Calculated properties

hybrid DFT (HSE06) run on interstitial-type O defect near the boundary of non-crystalline HfO2 on non-crystalline In2O3, within the a-In2O3 film, 1.0 Å away from interface no. 1, (1 Hf, 2 In)-coordinated at net charge +2, (2 Hf, 2 In)-coordinated at net charge -2 (remark: one site in one model; a metastable level; the glass itself may hold the carrier; the defect moves or rebonds away from this site; not converged with the cell's size; its depth differs with its charge; this method missed its lab check) finished: trap energy ET − EV for the -1/-2 transition, with respect to the a-In2O3 valence band = 1.26 eV, (-1/-2) charge transition level below the CBM of amorphous In2O3 = 0.78 eV, trap energy ET − EV for the -1/-2 transition, with respect to the a-HfO2 valence band = 1.54 eV, (-1/-2) charge transition level below the CBM of amorphous HfO2 = 4.01 eV